Simulation summary

We ran r2SCAN meta-GGA on Hf2Nb2Zn (space group I4/mmm) and found that its average DOS within approximately ±0.2 eV of the Fermi level is 0.965 states/eV per atom, its direction-averaged Drude plasma frequency is 5.153 eV, its ab-plane unscreened plasma frequency is 5.845 eV, its c-axis unscreened plasma energy is 3.366 eV, its ρ_0λ averaged over transport directions is 8.134 10⁻¹⁶ Ω m² and its ρ_0λ within the basal plane is 6.226 10⁻¹⁶ Ω m².
We ran MGGAC on beta1-Cu3Al (space group Fm-3m) (+2% biaxial strain in the (111) plane, other dimensions held) and found that its average DOS within approximately ±0.2 eV of the Fermi level is 0.263 states/eV per atom and its mean carrier speed at the Fermi energy is 12.07 10⁵ m/s.
When the Hf-Mn-Ru compound HfMnRu₂ (space group P4/mmm) (in the NbMnRu₂ lattice) is calculated with AM05, the average DOS within approximately ±0.2 eV of the Fermi level is 0.529 states/eV per atom, the mean carrier speed at the Fermi energy is 4.307 10⁵ m/s, the near-E_F spin polarization is 52.28 % and the maximum local spin moment is 3.102 Bohr magnetons.
When Cu2Sb-type manganese aluminum germanide (space group P4/nmm) (+1% [001] uniaxial strain) is calculated with r2SCAN meta-GGA, the average DOS within approximately ±0.2 eV of the Fermi level is 0.324 states/eV per atom, the near-E_F spin polarization is 48.20 %, the maximum local spin moment is 2.616 Bohr magnetons, the energy difference ΔE with respect to the unstrained lattice is 1.120 meV per atom and the uniaxial tensile stress (negative in compression) is 2.291 GPa. Experimentally, unstrained MnAlGe (Cu2Sb type, P4/nmm) has an ordered moment of 1.7 μB (for Mn, M(I) site).
We ran OFR2 on ScTiO (space group P4/nmm) and found that its average DOS within approximately ±0.2 eV of the Fermi level is 0.729 states/eV per atom.
We ran rev-vdW-DF2 on the Ni-Ag compound Ni₂Ag₃ (space group R3̄m) and found that its average DOS within approximately ±0.2 eV of the Fermi level is 0.819 states/eV per atom, its near-E_F spin polarization is -29.38 % and its maximum local spin moment is 0.202 Bohr magnetons.
When Ti₂CuGe (titanium copper germanide) (space group P4/mmm) (in the Ti₂CuSn lattice) is calculated with HSE12s, the average DOS within approximately ±0.2 eV of the Fermi level is 0.665 states/eV per atom and the mean carrier speed at the Fermi energy is 3.382 10⁵ m/s.
We ran GGA-PBEsol on YRu₂RhB₂ (yttrium ruthenium rhodium boride) (space group Cmmm) and found that its average DOS within approximately ±0.2 eV of the Fermi level is 0.542 states/eV per atom, its G_VRH is 118.5 GPa, its VRH-averaged elastic modulus E is 304.8 GPa, its direction-averaged Drude plasma frequency is 4.299 eV, its ρ_0λ averaged over transport directions is 11.65 10⁻¹⁶ Ω m² and its Voigt-Reuss-Hill Poisson ratio ν_VRH is 0.286.
When the Sr-Au-Al compound SrAuAl₃ (space group I4mm) is calculated with r2SCAN meta-GGA, the average DOS within approximately ±0.2 eV of the Fermi level is 0.352 states/eV per atom, the direction-averaged Drude plasma frequency is 5.437 eV, the ab-plane unscreened plasma frequency is 5.479 eV, the ρ_0λ averaged over transport directions is 14.10 10⁻¹⁶ Ω m², the ρ_0λ within the basal plane is 13.37 10⁻¹⁶ Ω m² and the ρ_0λ along c is 15.82 10⁻¹⁶ Ω m².
We ran HISS on La₂Y₂Pt₂O (lanthanum yttrium platinum oxide) (space group I4/mmm) (remark: doubtful: the average over energy may be far from the value at the Fermi level itself, and can even change the other way) and found that its average DOS within approximately ±0.2 eV of the Fermi level is 0.558 states/eV per atom.
We ran r²SCAN+rVV10 on MnAu5 (space group P-62m) (+2.25% shear strain between [0001] and [1-100]) and found that its average DOS within approximately ±0.2 eV of the Fermi level is 0.335 states/eV per atom, its near-E_F spin polarization is -20.04 %, its maximum local spin moment is 4.402 Bohr magnetons, its energy difference ΔE with respect to the unstrained lattice is 0.721 meV per atom and its shear stress is 0.635 GPa.
We ran r²SCAN+SOC on the Mg-Cu-In compound MgCu₂In (space group P4/mmm) and found that its average DOS within approximately ±0.2 eV of the Fermi level is 0.257 states/eV per atom and its mean carrier speed at the Fermi energy is 10.74 10⁵ m/s.
We ran GGA-PBEsol on V2Cu2C (space group R-3m) and found that its average DOS within approximately ±0.2 eV of the Fermi level is 0.804 states/eV per atom, its G_VRH is 51.37 GPa, its VRH-averaged elastic modulus E is 140.6 GPa, its elastic tensor component C11 is 257.8 GPa, its elastic tensor component C12 is 130.2 GPa and its elastic tensor component C13 is 144.0 GPa.
When Ag₂CdVTe₄ (silver cadmium vanadium telluride) (space group I4̄2m) is calculated with GGA-PBEsol, the average DOS within approximately ±0.2 eV of the Fermi level is 0.384 states/eV per atom, the near-E_F spin polarization is 98.44 % and the maximum local spin moment is 1.204 Bohr magnetons.
We ran HISS on La2PtGe3 (space group Imm2) and found that its average DOS within approximately ±0.2 eV of the Fermi level is 0.355 states/eV per atom.
We ran WC on the Mg-Ir-Ag-Al compound MgIrAgAl (space group F4̄3m) (in the MgIrRhAl lattice) and found that its average DOS within approximately ±0.2 eV of the Fermi level is 0.324 states/eV per atom and its mean carrier speed at the Fermi energy is 8.938 10⁵ m/s.
When TiTaGaC (titanium tantalum gallium carbide) (space group P3̄m1) (-3% equibiaxial strain in (0001)) is calculated with r²SCAN+SOC, the average DOS within approximately ±0.2 eV of the Fermi level is 0.246 states/eV per atom, the energy difference ΔE with respect to the unstrained lattice is 30.29 meV per atom and the mean in-plane stress (negative in compression) is -12.53 GPa.
We ran GGA-PBEsol on MgScGa6 (space group P4/mmm) and found that its average DOS within approximately ±0.2 eV of the Fermi level is 0.463 states/eV per atom.
When the Ru-Ir compound RuIr₅ (space group Cmmm) is calculated with DFT-LDA, the average DOS within approximately ±0.2 eV of the Fermi level is 0.877 states/eV per atom.
When HfMoSi (space group Fmmm) is calculated with r2SCAN meta-GGA, the average DOS within approximately ±0.2 eV of the Fermi level is 0.666 states/eV per atom, the direction-averaged Drude plasma frequency is 3.730 eV and the ρ_0λ averaged over transport directions is 14.17 10⁻¹⁶ Ω m².
We ran TM on Ti₄C₅ (titanium carbide) (space group I4/m) and found that its average DOS within approximately ±0.2 eV of the Fermi level is 0.381 states/eV per atom.
When Zr₂NbSi₂ (zirconium niobium silicide) (space group P4/mbm) is calculated with r²SCAN+SOC, the average DOS within approximately ±0.2 eV of the Fermi level is 0.391 states/eV per atom.
When the V-Rh-Cu compound VRh₂Cu (space group Ama2) (in the VRh₂Pt lattice) is calculated with HSE06 hybrid DFT, the average DOS within approximately ±0.2 eV of the Fermi level is 0.352 states/eV per atom.
When Au5Ge (space group C2/m) is calculated with r2SCAN meta-GGA, the average DOS within approximately ±0.2 eV of the Fermi level is 0.319 states/eV per atom.
When the Ti-Pt-Ga compound TiPt₂Ga (space group P6₃/mmc) is calculated with HSE06 hybrid DFT, the average DOS within approximately ±0.2 eV of the Fermi level is 0.331 states/eV per atom, the G_VRH is 59.94 GPa, the VRH-averaged elastic modulus E is 163.7 GPa, the elastic tensor component C11 is 318.5 GPa, the elastic tensor component C12 is 156.7 GPa and the elastic tensor component C13 is 134.4 GPa.
When the Au-Cu compound Au₂Cu₃ (space group I4/mmm) (at a pressure of 12 GPa) is calculated with OFR2, the average DOS within approximately ±0.2 eV of the Fermi level is 0.278 states/eV per atom.
We ran GGA-PBEsol on NiPd (space group R-3m) and found that its average DOS within approximately ±0.2 eV of the Fermi level is 1.573 states/eV per atom, its mean carrier speed at the Fermi energy is 2.647 10⁵ m/s, its near-E_F spin polarization is -67.56 % and its maximum local spin moment is 0.807 Bohr magnetons.
When HfPdZn4 (space group P6/mmm) is calculated with r2SCAN meta-GGA, the average DOS within approximately ±0.2 eV of the Fermi level is 0.266 states/eV per atom, the direction-averaged Drude plasma frequency is 4.731 eV, the ab-plane unscreened plasma frequency is 4.438 eV, the c-axis unscreened plasma energy is 5.267 eV, the ρ_0λ averaged over transport directions is 16.65 10⁻¹⁶ Ω m² and the ρ_0λ within the basal plane is 18.69 10⁻¹⁶ Ω m².
We ran r2SCAN meta-GGA on the Y-Zr-Sn compound YZrSn (space group P4/nmm) and found that its average DOS within approximately ±0.2 eV of the Fermi level is 0.657 states/eV per atom.
We ran PBEsol+SOC on lithium monoboride (space group P6₃/mmc) (in the IrB lattice) and found that its average DOS within approximately ±0.2 eV of the Fermi level is 0.422 states/eV per atom and its mean carrier speed at the Fermi energy is 5.715 10⁵ m/s.
We ran HSE06 hybrid DFT on SrScSb (strontium scandium antimonide) (space group P4/nmm) and found that its average DOS within approximately ±0.2 eV of the Fermi level is 0.550 states/eV per atom.
We ran HSEsol on Au₃P₂ (gold phosphide) (space group P4̄m2) and found that its average DOS within approximately ±0.2 eV of the Fermi level is 0.320 states/eV per atom.